Calculated properties

Calculations on a 2D slab of BiSn2Sb3Te8 in Cm, monoclinic (2 layers) with HSE06@PBE yield a calculated energy gap of 0.60 eV.
With MEAM (force field), we obtain for Cu4Ni in C2/m, monoclinic a lowest Γ-point phonon frequency excluding acoustic modes (imaginary reported as negative) of 128.7 cm^-1.
Calculations on Ga6PN5 in P31m with MACE-MPA-0 (machine-learned potential) yield a formation energy of -0.36 eV per atom.
Calculations on 3R-WS2 in R3m with r2SCAN+D3(BJ) yield an average electron effective mass of 0.56 m_0.
With PBE+D3(BJ), we obtain for a 2D slab of SnHfSe2Te2 in Pm, monoclinic (2 layers) (remark: doubtful) a work function Φ of 5.02 eV.
With LAK, we obtain for PbHfSi2O8 in Cmm2, orthorhombic a calculated energy gap of 1.28 eV.
With DFT-PBE, we obtain for a Sb-for-Si substitution in MnP-type PtSi (25% Sb) a density of states N(E) averaged over approximately EF ± 0.4 eV of 0.307 states/eV per atom.
With DFT-PBEsol, we obtain for MnTiBa2Sb4 in I-4m2, tetragonal (remark: doubtful) a net magnetic moment μ of 0.38 μ_B/atom.
With vdW-DF-C09, we obtain for the (110) surface of L10 PtNi (5.7 Å film) a calculated energy gap of 0.00 eV. Measurements on bulk Pt0.5Ni0.5 (alloy, disordered fcc, Fm-3m) find a band gap of 0 eV (a metal, no gap).
Calculations on the (11-20) surface of SnCdSb2 in P3m1, trigonal (6.9 Å film) with DFT-PBEsol yield a specific surface energy of 0.37 J/m^2.
With DFT-PBEsol, we obtain for the (110) surface of SnPbAg in Fmmm, orthorhombic (4.9 Å film) a specific surface energy of 0.56 J/m^2.
Calculations on neutral H at an interstitial site in spinel In2MgO4 in Fd-3m, cubic (28-atom cell) with hybrid DFT (HSE06) (remark: doubtful) yield a total magnetic moment per cell of 0.500 Bohr magnetons and a maximum spin magnetic moment on a single atom of 0.063 Bohr magnetons.
With DFT-PBEsol, we obtain for willemite-II Si3N4 in I-43d, cubic a ⟨ε∞⟩ of 4.743. Experimentally, Si3N4 (amorphous) has an electronic permittivity of 3.8.
Calculations on a neutral Ti-on-Hf antisite (8-fold site) in Hf3TiO8 in I-42m (24-atom cell, from the pure elements) with RPBE (remark: doubtful: it includes the strain energy of another functional's geometry) yield an E_f of 1.98 eV.
Calculations on SbI3Cl3F5 in P1 with DFT (LDA) yield an average electron effective mass of 1.99 m_0.
With PET-MAD-S 1.6 (machine-learned potential), we obtain for the (11-20) surface of Ca2PI in R-3m, rhombohedral (4.3 Å film) a specific surface energy of 0.65 J/m^2.
With DFT-PBE, we obtain for orthorhombic Cu2GeSe3 a density of states N(E) averaged over approximately EF ± 0.2 eV of 0.176 states/eV per atom.
With optB86b-vdW, we obtain for Nb substituting for Mo in WMoTe4 in P-6m2 (1 in 4) a calculated largest eigenvalue gap in the neighborhood of the Fermi level of 0.423 eV and a calculated highest occupied to lowest unoccupied eigenvalue gap of 0.000 eV.
Calculations on Al8Co2PtNi in P422, tetragonal with DFT (LDA) yield a calculated energy gap of 0.00 eV.
With DFT (r2SCAN), we obtain for neutral antisite Sb on the Te sublattice (site 3 of 9) in a sheet of Bi2Sb4Te9 (30-atom cell) a work function Φ of 5.19 eV.
Calculations on the (11-20) surface of HgSbTe2 in P-6m2, hexagonal (7.7 Å film) with DFT-PBE (remark: doubtful) yield a density of states N(E) averaged over approximately EF ± 0.2 eV of 0.526 states/eV per atom.
Calculations on a neutral Hg vacancy in HgLi2I4 in P-42m, tetragonal (28-atom cell) with DFT-PBE yield an average outward movement of the atoms coordinating the defect site of -0.485 Å and a largest host-atom relaxation distance of 0.770 Å.
Calculations on a 2D slab of HfSeTe in P3m1, trigonal (5 layers) with PBE+D3(BJ) (remark: doubtful) yield a work function Φ of 4.84 eV.
Calculations on the (001) surface of Ni in Fm-3m (15.6 Å film) with DFT-PBEsol yield an average nearest-neighbour interatomic distance of 2.430 Å, a slab thickness between the outermost nuclei of 13.77 Å and a separation of the closest pair of atoms of 2.406 Å.
With DFT (LDA), we obtain for W2S3Te in P3m1, trigonal a calculated largest eigenvalue gap in the neighborhood of the Fermi level of 0.464 eV and a calculated highest occupied to lowest unoccupied eigenvalue gap of 0.464 eV.
With DFT-PBE, we obtain for GaAlN2 in Cm, monoclinic an average distance from Al to its 4 nearest neighbors of 1.912 Å.
Calculations on Mo2S3Se in Pm, monoclinic with DFT (LDA) yield a hole conductivity effective mass (directional harmonic mean) of 0.788 m_0.
Calculations on Fe4SbAs3S4 in P1, triclinic with GW (G0W0 from PBE) yield a calculated energy gap of 0.97 eV.
Calculations on the (0001) surface of SiSn in P63/mmc (6.9 Å film, hydrogen-capped) with HSE06@PBE yield a calculated lowest direct band-gap energy E_dir of 1.319 eV.
With DFT-PBE, we obtain for N substituting for O (site 3 of 3) in SiO2 in Ima2 (12.5% N) a total magnetic moment per cell of 1 Bohr magnetons and a maximum spin magnetic moment on a single atom of 0.278 Bohr magnetons.
Calculations on the (110) surface of β-Y2Si2O7 (5.4 Å film) with SevenNet-0+D3(BJ) (machine-learned potential) yield a specific surface energy of 1.30 J/m^2.
With DFT-PBE, we obtain for YCuZn2 in Fm-3m a density of states N(E) averaged over approximately EF ± 0.4 eV of 0.390 states/eV per atom, a Hill shear modulus of 16.40 GPa, an isotropic Young's modulus in the Voigt–Reuss–Hill (VRH) scheme of 45.94 GPa, a highest zone-center phonon frequency of the computed cell of 209.4 cm^-1, a Drude ħω_p (rms average over x, y and z) of 4.542 eV and a ⟨ρλ⟩ (orientational average) of 14.73 10⁻¹⁶ Ω m².